First-principles data

crystal; symmetry; case; method; remark; result
amorphous In-Ga-O with In:Ga = 1:2; -; "H atom (neighbours In at 2.05 Å (which has 6 O), In at 2.19 Å (5 O); nearest O at 1.81 and 2.40 Å) at an O vacancy holding two H (charge +1; as two H on metals; the missing O was bonded to 1 In and 2 Ga; nearest metals Ga at 1.8 Å, In at 2.4 Å, In at 3.1 Å, Ga at 3.3 Å and Ga at 3.4 Å)"; r²SCAN; "a learned potential made the glass; this form is never the stable one in HSE06"; "isotropic ¹H hyperfine coupling 797 MHz; principal ¹H hyperfine value (smallest in size) 792 MHz; principal ¹H hyperfine value (middle in size) 797 MHz; principal ¹H hyperfine value (largest in size) 802 MHz"
the reaction SiFN(CH3)2* → SiN(CH3)2* + F* on Si-terminated TaSi2(10-12); -; -; optB88-vdW//rev-vdW-DF2; the same calculation in rev-vdW-DF2 missed its lab check; activation barrier from the adsorbed reactant 0.95 eV
Al; No. 225; tantalum on the aluminum sublattice at the γ_us configuration for (111) slip by 1/6[11-2]; RPBE on r2SCAN geometries; "not checked against measurements; the reference site may not be converged"; segregation energy (on the site nearest the fault plane, negative if bound) 0.055 eV
polar Pca2₁ HfO2 containing Gd on 12.5% of cation sites together with compensating O-site vacancies on 3.12% of O sites; -; Hf28Gd4O62 SQS (one configuration), (001) film, in-plane strain 0% biaxial, single domain, long axis labelled 1, polarization axis labelled 3 with its sense taken from the fluorite parent; r2SCAN+rVV10; -; "clamped-ion piezoelectric constant e33 0.50 C/m²; internal-strain part of the piezoelectric constant e33 -1.37 C/m²; clamped-ion elastic constant C33 429 GPa"
W substituting for Si at the coincidence interface of tetragonal WSi2(110) with Ti-terminated TiN(111); -; one antisite atom per 0.71 nm², matched at 4:9 surface cells, rotated by 0.2°, TiN strained by 1.2% and 0.4%; r²SCAN; "not checked against measurements; an idealized interface, with no sites tried inside the TiN"; segregation energy from a substitutional site in bulk WSi2 (negative if bound) (most stable site) -2.53 eV
gas-phase dissociation B(CH2tBu)Cl2 → B(CH2tBu)Cl + Cl; -; -; ωB97M-V//ωB97X-D3(BJ); not checked against measurements; bond dissociation energy at 0 K 5.22 eV
m-HfO2; -; copper atom occupying a hafnium lattice site, total spin moment of 2 μB in the -1 charge state and 1 μB in the -2 charge state, with a metastable structure in the -1 charge state; r²SCAN; "from an extrapolated curve; such values missed their lab check"; relaxation energy (charge -1, from the geometry of charge -2) 1.36 eV
the reaction Al(CH3)2F* → Al(CH3)2* + F* on Rh(211); -; -; RPBE//rev-vdW-DF2; this method puts whole depositions too far uphill; reaction energy (each species adsorbed separately) 0.90 eV
amorphous In-Ga-Zn oxide (In:Ga:Zn = 2:1:2); -; "O atom (bonded to 1 In, 1 Ga and 2 Zn; 2.51 Å from the defect) at an O vacancy (charge 0; the missing O was bonded to 2 In and 2 Zn; nearest metals Zn at 1.6 Å, Zn at 1.7 Å, In at 1.9 Å, In at 2.6 Å and Ga at 3.4 Å)"; r²SCAN; "not checked against measurements; a learned potential made the glass; with the core hole its sign may differ"; "initial-state O 1s binding-energy shift (relative to its element's mean in the defect-free film) 0.45 eV; initial-state O 1s binding-energy shift (relative to the same atom without the defect) 0.09 eV"
the reaction BH2OH* → BHOH* + H* on Ru(0001); -; -; harmonic transition-state theory on r2SCAN+rVV10//rev-vdW-DF2; the same calculation in rev-vdW-DF2 missed its lab check on barriers; log10 of the reaction probability per collision from the gas (300 °C) 0.0
OH⁻ attack on SiH3-H in water leading to Si–H cleavage; -; 3 extra explicit H2O, [etchant] = 1 M, associative pathway; DLPNO-CCSD(T)/CBS//B3LYP-D4 plus ωB97M-V/SMD solvation; this method missed its lab check; "Gibbs energy barrier at 25 °C (largest rise from the reactants or any minimum reached first) 73.6 kJ/mol; log10 of the Eyring rate per bond in s⁻¹ (25 °C, 1 mol/L of etchant) -0.1"
Au(111)/wz-GaN(0001)/Au(111) heterostructure under short-circuit conditions; -; thickness = 8 cation planes, misfit strain applied to the fcc Au electrodes, abrupt interfaces and a single domain assumed; PBEsol with a finer k-mesh on r2SCAN+rVV10 geometries; "the same calculation in r2SCAN+rVV10 missed its lab check; includes any change in the interface's bonding"; change in the electron barrier on polarization switching (pointing away from the electrode minus toward it) 0.74 eV
nitrided SiO2 on the (0001) and (000-1) faces of 4H-SiC; -; "Si atom (bonded to 3 O at 1.63 to 1.64 Å and 1 N at 1.75 Å; 2.5 Å into the amorphous SiO2 from the interface at the Si face (0001) of 4H-SiC) in a stack"; PBEsol ΔSCF on HSE06 geometries; "atoms' shifts narrowly missed their lab check; one small model of the interface; the frozen core made Si's shifts 12% too large in test molecules; includes this model's interface dipole"; "core-level Si 2p binding-energy shift (relative to the mean line inside the 4H-SiC) 2.05 eV; initial-state part of the Si 2p shift (relative to the mean line inside the 4H-SiC) 1.02 eV; final-state (screening) part of the Si 2p shift (relative to the mean line inside the 4H-SiC) 1.03 eV"
clean (111) surface of iridium; -; "C atom (in CH3Cl2Si; bonded to 3 H and Si) of reacted SiMeCl3 (split into CH3Cl2Si (on Ir) and Cl (on Ir)), θ = 0.98 nm⁻²"; r2SCAN+rVV10; other products may be lower; "bond length C-H 1.09 Å; bond length C-Si 1.86 Å; height above the adsorbate-free surface's top heavy atom 3.5 Å"
Ga2O3 in non-crystalline form; -; one H2 molecule, at the bottleneck of one simulation cell, within a ring of 5 Ga and 5 O, centered 1.83 Å from the nearest atom of the unperturbed glass, shortest contact H···O 1.72 Å; r2SCAN+rVV10; "a learned potential made the glass; bonds of the glass change; for the intact gas, which may also react with the glass"; "length of the hop over the barrier 4.2 Å; largest net move of an atom of the glass in the hop over the barrier 0.4 Å; barrier of that single hop from its shallower side (at coarser settings) 1.08 eV; barrier of that single hop from its deeper side (at coarser settings) 1.20 eV"
Hf (single atom) / free-standing pristine 1L GaS; -; -; RPBE on r2SCAN+rVV10 geometries; "the same calculation in r2SCAN+rVV10 missed its lab check; may not be converged; a lower state that displaces an atom of the sheet isn't counted"; binding energy (at its deepest site, against the free atom, positive if bound) 2.24 eV
splitting of the silicon model compound Si(OH)3-SiH3 at the Si-Si bond by the NH2O⁻ anion in water; -; 3 extra explicit H2O, [etchant] = 1 M, associative pathway; ωB97M-V/SMD//B3LYP-D4; "this method missed its lab check; B3LYP-D4 and ωB97M-V disagree, so the saddle may be misplaced"; "gas-phase electronic part of the Gibbs energy barrier at 25 °C 38.6 kJ/mol; continuum solvation part of the Gibbs energy barrier at 25 °C 8.2 kJ/mol; zero-point part of the Gibbs energy barrier at 25 °C -6.9 kJ/mol; thermal enthalpy part of the Gibbs energy barrier at 25 °C 1.7 kJ/mol; entropic (-TΔS) part of the Gibbs energy barrier at 25 °C -2.3 kJ/mol"
a free-standing (-111) film of 6 cation layers cut from monoclinic (P21/c) HfO2; -; bare, doped with 2 Dy for Hf and 1 O vacancy per 44 Å² cell, dopants in the middle layers; r2SCAN on r2SCAN+rVV10 geometries; not checked against measurements; "solution energy (taking up bixbyite Dy2O3 and giving off monoclinic HfO2) 0.805 eV per Dy; magnitude of the change on doping in the vacuum-level step 0.51 eV"
Zn–Nb pair (neutral atoms, isolated); -; zero of energy at infinitely separated atoms, lowest electronic state obtained; scalar-relativistic PBE0; not checked against measurements; "interaction energy (0.7 Å apart) 575.0 eV; interaction energy (0.8 Å apart) 334.9 eV; interaction energy (0.9 Å apart) 205.6 eV; interaction energy (1 Å apart) 130.6 eV; interaction energy (1.1 Å apart) 84.35 eV; interaction energy (1.2 Å apart) 55.04 eV"
WC; No. 187; unsupported 2.41-nm-thick nanosheet with (0001) faces, made, 17 atomic planes, both outermost planes W, [11-20] transport at 300 K, from projections onto atom-centered spheres; r²SCAN; -; "share of the ballistic conductance (layer 1 from the top, W) 19.8 %; share of the ballistic conductance (layer 2 from the top, C) 2.3 %; share of the ballistic conductance (layer 3 from the top, W) 7.7 %; share of the ballistic conductance (layer 4 from the top, C) 1.1 %; share of the ballistic conductance (layer 5 from the top, W) 6.7 %; share of the ballistic conductance (layer 6 from the top, C) 1.1 %"
otherwise uncovered (11-20) surface of GaN; -; "reaction CH3* → CH2* + H* (decomposition of an adsorbed fragment; the group's H moves to a surface N atom that is three or more bonds from its site, and its C atom bonds to a surface Ga atom that is two bonds from its site) at two bonded surface atoms (Ga-CH3 and N-H), 1.14 nm² surface cell"; transition-state theory on HSE06-D3(BJ)//r2SCAN+rVV10; "r2SCAN+rVV10 missed its lab check on barriers; a structure isn't fully relaxed"; "log10 of the rate constant of crossing the barrier in s⁻¹ (700 °C) 1.4; log10 of the rate constant of crossing the barrier in s⁻¹ (900 °C) 3.3; log10 of the rate constant of crossing the barrier in s⁻¹ (1100 °C) 4.7"
amorphous mixed oxide of indium, gallium and zinc in the atomic proportions 3:2:1; -; In atom (bonded to 6 O at 2.11 to 2.32 Å), non-defective cell, melt-quench realization 2; HSE06 on r2SCAN geometries; "such values missed their lab check, which had only other elements; a learned potential made the glass"; quadrupole coupling C_Q of ¹¹⁵In 222 MHz
Ne–As pair (neutral atoms, isolated); -; lowest-energy electronic solution found; scalar-relativistic r2SCAN; -; "highest occupied orbital energy (1.6 Å apart) -4.11 eV; highest occupied orbital energy (1.8 Å apart) -4.29 eV; highest occupied orbital energy (2 Å apart) -4.65 eV; highest occupied orbital energy (2.2 Å apart) -5.24 eV; highest occupied orbital energy (2.4 Å apart) -5.65 eV; highest occupied orbital energy (2.6 Å apart) -5.91 eV"
clean Ru(0001) vs. amorphous TiO2 with 4.1 OH/nm²; -; initial uptake of (benzene)(1,3-cyclohexadiene)ruthenium with no inhibitor, gas-phase precursor at a pressure of 10 Pa; transition-state theory on r2SCAN+rVV10 (no better than guessing on published processes); "this method missed its lab check on sticking probabilities; first steps on ideal surfaces, not a film's selectivity; one patch of a glass that a learned potential made; the limits are for a further step that takes 1 s or no time; this approach missed its lab check on selectivity; uptake on Ru(0001) may be too high; uptake on TiO2 may be too low"; "lower limit of log10 of the uptake rate on Ru(0001) over that on TiO2 (150 °C) 0.0; lower limit of log10 of the uptake rate on Ru(0001) over that on TiO2 (250 °C) 0.5; lower limit of log10 of the uptake rate on Ru(0001) over that on TiO2 (350 °C) 1.3; upper limit of log10 of the uptake rate on Ru(0001) over that on TiO2 (150 °C) 3.8; upper limit of log10 of the uptake rate on Ru(0001) over that on TiO2 (250 °C) 6.8; upper limit of log10 of the uptake rate on Ru(0001) over that on TiO2 (350 °C) 8.9"